[r²SCAN] La₂IrCu₃ intermetallic (Fmmm, no. 69), Ir-193 Moessbauer spectrometry: isomer shift (IS) at the Ir site relative to Ir metal = 1.97 mm/s
[r²SCAN] Ca₂Ag₂Zn₃ intermetallic (C2/m, no. 12): electronic density of states at the Fermi level N(EF) = 0.45 per eV per atom
[r2SCAN+rVV10] barium palladium silver antimonide (Ba₂PdAgSb₂) (P6̄m2, no. 187): CIELAB lightness L* = 68, redness (a*) = -2, CIELAB b* = 4, C*ab = 5
[r²SCAN] Zr₃Cu₂In₃ intermetallic (P6̄2m, no. 189): interband contribution to ε2 at 0.5 eV = 25, interband contribution to ε2 at 0.75 eV = 22, interband contribution to ε2 at 1 eV = 29, interband contribution to ε2 at 1.25 eV = 43, interband contribution to ε2 at 1.5 eV = 35, interband contribution to ε2 at 2 eV = 21
[r²SCAN] LaPd2CuGa2 (Cmmm): real part of the dielectric function at 633 nm = -5.1, dielectric loss factor ε″ at 633 nm wavelength = 13
[r²SCAN] Hf₃Ir₂Sn₃ intermetallic (P6̄2m, no. 189): plasma frequency = 3.66 eV, RMS Fermi velocity = 4.64 ×10⁵ m/s, resistivity–mean free path product (ρλ) = 18.5 ×10⁻¹⁶ Ω m², smallest intraband plasma frequency = 3.07 eV, maximum plasma frequency = 3.92 eV, resistivity–mean free path product along the best axis = 15.8 ×10⁻¹⁶ Ω m²
[r²SCAN] tantalum manganese boride (Ta₂MnB₂) (Immm, no. 71): avg. Bader vol. (Ta) = 12.8 Å³, avg. Bader vol. (Mn) = 11.0 Å³, avg. Bader vol. (B) = 10.0 Å³
[r²SCAN] UTc2Cu (P4/mmm): magnitude of the Cu quadrupole coupling constant = 9.42 MHz, highest Cu NQR frequency = 4.71 MHz
[r2SCAN+rVV10] Ga₃AsTe₂Se (Cm, no. 8): mh* (∥ b) = 0.22 mₑ, mh* (21° from c*) = 0.82 mₑ, effective hole mass 5° away from the [101̄] direction = 7.6 mₑ
[r²SCAN] MoRh₂ intermetallic (Pnma, no. 62): theoretical bandgap energy = 0.0 eV; vs measured: MoRh2 (ε, hexagonal, P63/mmc): band gap 0 eV (a metal, no gap)
[r²SCAN] AgIn(SeO₃)₂ (Pnma, no. 62): avg. Bader vol. (Ag) = 20.4 Å³, avg. Bader vol. (In) = 11.5 Å³, avg. Bader vol. (Se) = 15.4 Å³, avg. Bader vol. (O) = 13.9 Å³
[r²SCAN] scandium zirconium oxide (ScZr₉O₂₀) (P1, no. 1): Sc 3d PDOS per atom integrated over occupied states = 1.1, scandium 3d band centre (filled states only, Fermi level at zero) = -2.45 eV, Zr 4d PDOS per atom integrated over occupied states = 1.7, zirconium 4d band centre (filled states only, Fermi level at zero) = -3.12 eV, O 2p PDOS per atom integrated over occupied states = 4.9, oxygen 2p band centre (filled states only, Fermi level at zero) = -2.11 eV
[r²SCAN] strontium niobium nitride (Sr₂NbN₃) (C2/c, no. 15): E_hull = 96 meV atom⁻¹, cohesive energy = 5.26 eV per atom, mass per unit volume = 4.91 g/cm3
[r²SCAN] Ca₄NiCu intermetallic (C2/c, no. 15): ⟨q_Bader⟩(Ca) = 1.13 e, ⟨q_Bader⟩(Ni) = -2.15 e, ⟨q_Bader⟩(Cu) = -2.38 e
[r²SCAN] LaIr₂Zn₄ intermetallic (P4₂/mnm, no. 136): small-sphere absorption in water over the 400–700 nm range = 14 μm²/μm³, small-sphere absorption in water over the 700–1350 nm range = 4.6 μm²/μm³
[r2SCAN+rVV10] C12H17KO (P21): O 2p PDOS per atom integrated over occupied states = 4.8, centre of gravity of the occupied O 2p states with respect to the top of the valence band = -2.97 eV
[r2SCAN+rVV10 shifted to the HSE06 gap] C₁₂H₁₂Cl₂CuN₄O₁₀ (P1̄, no. 2): n (λ = 589 nm, E at 55° to a) = 1.51, refractive index at 589 nm in a direction 22° from the b axis = 1.81, refractive index at 589 nm at 28° to the c axis = 1.82
[r²SCAN] strontium gold aluminum germanide (SrAuAl₄Ge₂) (R3̄m, no. 166): worst-axis ρ0λ = 58.9 ×10⁻¹⁶ Ω m²
[r²SCAN] yttrium ruthenium gallium carbide (YRu₂GaC) (Cmcm, no. 63): enthalpy of formation = -0.5 eV per atom
[HSE06] potassium lithium actinium arsenide (KLi₂AcAs₂) (P3̄m1, no. 164): theoretical smallest valence-to-conduction band separation at the same k-point = 1.93 eV, bandgap calculated with spin–orbit coupling (SOC) = 1.47 eV, theoretical smallest same-k valence-to-conduction gap with SOC = 1.81 eV
[r2SCAN+rVV10] Tl₃UGe₂Se₆ (C2/m, no. 12): conduction-band effective mass = 2.80 mₑ
[r²SCAN] CaAuIn₃ intermetallic (P2₁/m, no. 11): avg. Bader vol. (Ca) = 15.8 Å³, avg. Bader vol. (Au) = 29.6 Å³, avg. Bader vol. (In) = 27.0 Å³
[r²SCAN] CaAuGa₂Al intermetallic (Imm2, no. 44): interband contribution to ε2 at 0.5 eV = 24, interband contribution to ε2 at 0.75 eV = 13, interband contribution to ε2 at 1 eV = 13, interband contribution to ε2 at 1.25 eV = 15, interband contribution to ε2 at 1.5 eV = 18, interband contribution to ε2 at 2 eV = 30
[r²SCAN] TiZn4 (Imma): enthalpy of formation = -0.2 eV per atom
[r2SCAN+rVV10] C₂₁H₂₁NO (P1, no. 1): dNN(C–H) = 1.08 Å, dNN(C–O) = 1.25 Å, C–C nearest-neighbor distance = 1.34 Å, dNN(C–N) = 1.34 Å
[r2SCAN+rVV10] BeHI (Cmc21): mh* (∥ c) = 0.47 mₑ, mh* along a = 2.0 mₑ, mh* (∥ b) = 8.2 mₑ
[r²SCAN] HfRhPtZn intermetallic (F4̄3m, no. 216): total DOS at the Fermi energy calculated with SOC = 0.68 per eV per atom, SOC-corrected cohesive energy = 5.35 eV per atom
[r²SCAN] La₅Au₂Bi intermetallic (I4/mcm, no. 140): spontaneous magnetization = 0.052 T, spin polarization at the Fermi level = 13 %
[r²SCAN] SrMnCuAs2 (I-4m2): avg. Bader vol. (Sr) = 19.6 Å³, avg. Bader vol. (Mn) = 13.1 Å³, avg. Bader vol. (Cu) = 14.6 Å³, avg. Bader vol. (As) = 27.8 Å³
[r2SCAN+rVV10 shifted to the HSE06 gap] Pb(XeF₂)₃(PF₆)₂ (C2/m, no. 12): n∞ = 1.62, high-frequency dielectric constant = 2.62, real part of the complex refractive index at 589 nm = 1.65, zero-frequency electronic birefringence Δn(0) = 0.124, double refraction for 589 nm light = 0.136, Vd = 29
[r²SCAN] rhombohedral B₄C (R3̄m, no. 166): valence-band separation Ev1 − Ev2 = 0.00 eV
[r²SCAN] plutonium zinc phosphide (PuZn₂P₂) (P3̄m1, no. 164): avg. Bader vol. (Pu) = 21.2 Å³, avg. Bader vol. (Zn) = 13.5 Å³, avg. Bader vol. (P) = 22.9 Å³